First-principles data

Compound  Symmetry  System  Theory  Remark  Result
SnCu3  P63/mmc, hexagonal  r2SCAN structure  r2SCAN + SOC + Boltzmann transport with a constant relaxation time  the same calculation in r2SCAN missed its lab check on Hall coefficients for a constant mean free path  ordinary RH at 295 K (H ∥ a, low-field limit, negative if electron-like) 1.09 ×10⁻¹⁰ m³/C; low-field ordinary Hall coefficient RH at 295 K for B ∥ c 0.784 ×10⁻¹⁰ m³/C; ordinary RH at 295 K (low-field limit, directional average, negative if electron-like) 0.990 ×10⁻¹⁰ m³/C
Si  Fd-3m, cubic  tellurium on a silicon site at a coherent twin boundary (CTB) on (111), charge 0, relative to its site in the bulk  r2SCAN (VASP)  not checked against measurements  E_seg (hexagonal stacking, 1.2 Å from the fault midplane) 0.008 eV; site energy at 2.0 Å from the fault center (cubic stacking) -0.130 eV; site energy at 4.3 Å from the fault center (cubic stacking) 0.056 eV; site energy at 5.1 Å from the fault center (cubic stacking) 0.024 eV; site energy at 7.5 Å from the fault center (cubic stacking) 0.003 eV
Au  Fm-3m, cubic  in shear on (110) along [001], other stresses relaxed  r²SCAN  -  d(Au–Au) (most elongated Au–Au bond, shear strain γ = 0%) 2.917 Å; d(Au–Au) (most elongated Au–Au bond, shear strain γ = 1.4%) 2.931 Å; d(Au–Au) (most elongated Au–Au bond, shear strain γ = 3.5%) 2.955 Å; d(Au–Au) (most elongated Au–Au bond, shear strain γ = 7%) 3.004 Å
gas-phase reaction SeMe(SH) → SeMe + SH  -  -  a collision-limit estimate on ωB97M(2)//PBE0-D3(BJ)  not checked against measurements  upper limit of log10 k∞ (k∞ in s⁻¹) at 200 °C -9.6; upper limit of log10 k∞ (k∞ in s⁻¹) at 300 °C -5.0; upper limit of log10 k∞ (k∞ in s⁻¹) at 400 °C -1.8
one nitrogen atom replacing a host atom in the outermost atomic plane of the stepped (211) face of rhodium  -  N relaxes off the site  rev-vdW-DF2  metastable, as the impurity lies lower away from the site  N height above the topmost atoms of the clean surface -0.55 Å; distance of N from the ideal lattice position 1.90 Å; shortest d(N–Rh) 1.93 Å; QTAIM charge of N -0.73 e; largest atomic displacement in the host lattice 0.13 Å
NbAs  I41md, tetragonal  isolated 0.59 nm thick (001) slab, 4 atomic layers, unlike faces with the top one Nb-terminated, with 8.3 Cl atoms/nm² adsorbed in an ordered layer on the top face  RPBE on rescaled r2SCAN geometries  -  density of states at the Fermi energy per conductor atom 0.693 states/(eV atom)
the gas-phase dissociative ionization e⁻ + MoCl2(OMe) → MoCl(OMe) + Cl⁺ + 2 e⁻  -  -  PBE0-D3(BJ)//ωB97X-D3(BJ)  not checked against measurements  0 K thermochemical threshold energy 17.18 eV
AlRu  Pm-3m, cubic  single Ru self-diffusion hop by the vacancy mechanism, 2.98 Å jump with fractional vector 1, 0, 0  PBEsol + a wind-force scattering model  the same calculation in r2SCAN missed its lab check; its sign is often wrong in transition metals  wind effective charge–resistivity product K for current along the hop direction (negative if the atom is pushed with the electrons) -139 μΩ-cm
Si dangling bond back-bonded to two N and one O near the Si4O5N2/Si(001) interface  -  4.1 Å into the amorphous Si4O5N2 from interface 1, total charge 0, reaction: Si-H → bare Si + H on a nearby anion  r²SCAN  one path at one site in one model; an end point may not be fully relaxed; the path dips below its start; not checked against measurements  reaction energy ΔEr (EFS − EIS) 0.40 eV
aqueous cleavage of the Si-N bond of SiCl(OH)2-NHSiH3 (a cluster model of nitride with leftover Cl) by acid hydrolysis with H3O⁺  -  3 further explicit waters, etchant at 1 mol/L, an alternative to the lowest path found, associative path  ωB97M-V/SMD//B3LYP-D4  this method missed its lab check; ωB97M-V's Si-N barriers are far below those from measured etch rates  Gibbs free energy of activation ΔG‡ at 25 °C for the greatest climb from the reactants or any previously reached minimum 65.8 kJ/mol
net reaction WO2Cl2(g) + 5SiH2I2(g) = WSi2(s) + SiCl2(g) + 2SiO(g) + 10HI(g)  -  -  r2SCAN+rVV10//rev-vdW-DF2  this method missed its lab check, putting depositions too far uphill  E_elec(products) − E_elec(reactants) 9.82 eV; reaction free energy at 200 °C with each gas at 1 bar 5.07 eV; reaction free energy at 300 °C with each gas at 1 bar 4.19 eV; reaction free energy at 400 °C with each gas at 1 bar 3.31 eV
the reaction CF* → C* + F* on Cu(111)  -  -  harmonic transition-state theory on RPBE//rev-vdW-DF2  -  log10(kf/s⁻¹) at 200 °C -6.2; log10(kf/s⁻¹) at 300 °C -2.8; log10(kf/s⁻¹) at 400 °C -0.4; base-10 logarithm of the per-site reverse rate constant in s⁻¹ at 300 °C and unit coverages 4.7
amorphous mixed oxide of indium, gallium and zinc in the atomic proportions 2:2:1  -  O atom (bonded to 1 In and 2 Ga at 1.85 to 2.15 Å), defect-free, quenched sample 1  HSE06 on r2SCAN geometries  such values missed their lab check; a learned potential made the glass  oxygen-17 quadrupolar coupling C_Q 4.58 MHz
gaseous Ti(NH2)2  -  name: diamidotitanium  B2GP-PLYP-D3(BJ)//ωB97X-D3(BJ)  the singlet is spin-contaminated, so the true gap is probably about twice this  S–T gap E_singlet − E_triplet (without ZPVE) 0.39 eV
*AlH(CH3)I → *Al(CH3)I + *H on Al3Ti(110) (Al-terminated)  -  -  r2SCAN+rVV10//rev-vdW-DF2  this method puts whole depositions too far uphill  ΔrE for separately adsorbed species 0.00 eV
conversion of HBr and In(OH)2(AsH2)(H2O) to AsH3 and InBr(OH)2(H2O) in an aqueous medium  -  undissociated molecules at 1 mol/L in pure water, no explicit solvent  PBE0-D3(BJ)/SMD//B3LYP-D4  checked against only a few measurements  Gibbs free energy of reaction at 25 °C -58.4 kJ/mol
alpha-quartz SiO2  P3221, trigonal  Pt on the Si site, charge 0, spin 1, about C2 symmetry, nucleus: Pt with 4 O at 1.87 to 1.89 Å, part of the defect and with the most spin  HSE  -  atomic spin population (Voronoi partitioning) 1.028 electrons; local s-channel spin population (PAW-sphere projection) 0.002 electrons; l = 1 component of the spin population in the atom's PAW sphere 0.013 electrons; atomic d spin population ρd (PAW sphere) 0.954 electrons
Ru(C6H6)(chd) adsorbed on Ru/Si-terminated CsCl-type RuSi(110)  -  chd: 1,3-cyclohexadiene  r2SCAN+rVV10//rev-vdW-DF2  the same calculation in rev-vdW-DF2 missed its lab check  Ead (negative = bound) -1.00 eV; formation energy (reference species: Ru(s), CH4(g), H2(g)) 14.42 eV
free-standing rutile (P42/mnm) TiO2(001) slab with 10 cation layers  -  2×2 cell, with 4 H2O taken up on each face per 84 Å² cell  one-shot HSE06 on r2SCAN+rVV10 orbitals and geometries  this method missed its lab check; sensitive to the arrangement of H; the k-mesh can miss a band edge  ionisation energy I from bulk Ev (mean of top and bottom faces) 7.27 eV
amorphous mixed oxide of indium, gallium and zinc in the atomic proportions 1:2:1  -  O atom (bonded to 1 In and 2 Ga; 3.81 Å from the defect) at interstitial H (charge +1; as a hydroxyl; nearest metals Zn at 2.5 Å, Zn at 2.5 Å, Zn at 2.5 Å, Ga at 3.2 Å and Ga at 3.2 Å)  r²SCAN  not checked against measurements; a learned potential made the glass; without the cell's charged background, about 0.2 eV higher per unit of positive charge; with the core hole its sign may differ  O 1s binding energy shift without final-state effects, relative to the O average in the defect-free film 0.00 eV; O 1s binding energy shift in the initial-state approximation, relative to the same atom without the defect -0.08 eV
interstitial O in amorphous Ga-Zn oxide (Ga:Zn = 1:1)  -  at a site where it rests at charge 0 as a peroxide ion, with O bonded to Zn at 1.96 Å, Zn at 1.98 Å, and O bonded to Ga at 1.91 Å, Zn at 2.17 Å  r²SCAN  a learned potential made the glass; not checked against measurements, and a related check on crystals missed; the RPA puts such levels lower in energy; one site in one model  (0/2−) thermodynamic transition level below the conduction band edge 1.09 eV
SiC  P63mc, hexagonal  carbon recoil atom, 4H polytype, on one of the polytype's inequivalent sites, bonded to 4 Si, 192-atom cell at 0 K, kicked along [0.59 -1 0.41 -0.04], 34° from pointing at a bonded neighbour, on a line that passes 0.4 Å from the C atom 3.0 Å ahead  r2SCAN molecular dynamics  -  largest single-atom E_kin excluding the struck atom, following a recoil of 11.9 eV 2.1 eV; largest single-atom E_kin excluding the struck atom, following a recoil of 14.3 eV 2.6 eV; largest single-atom E_kin excluding the struck atom, following a recoil of 17.2 eV 3.0 eV; largest single-atom E_kin excluding the struck atom, following a recoil of 20.6 eV 3.4 eV; largest single-atom E_kin excluding the struck atom, following a recoil of 24.8 eV 3.8 eV; largest single-atom E_kin excluding the struck atom, following a recoil of 27.1 eV 4.0 eV
β-Si3N4(0001) with respective NH2 and NH surface densities of 6.0 and 6.0 nm⁻²  -  reaction N-H* + SiH2Cl2 → N-SiHCl2* + H2 (first ligand exchange), 1.50 nm² cell  r2SCAN+rVV10  other bonds change too  ΔE_ZPE for the forward barrier from the adsorbed state -0.10 eV; ΔZPE‡ relative to the separated reactants -0.07 eV; vibrational zero-point energy of the separated products relative to the separated reactants -0.20 eV
Y,Nb-codoped polar orthorhombic HfO2 (Pca2₁) with 3.12% Y and 3.12% Nb on the cation sites  -  stress-free, one quasi-random Hf30YNbO64 cell  LDA  not checked against measurements  mean optical dielectric constant 5.21